Calculated properties

compound, case, method, result
gaseous PdMe, name: methylpalladium, ωB97X-D3(BJ), Pd-C distance 2.005 Å
gaseous Pd(CO)2⁻, "doublet, anion of: dicarbonylpalladium", ωB97X-D3(BJ), Pd-C distance (center to ligand) 1.904 Å; C-Pd-C angle 180 degrees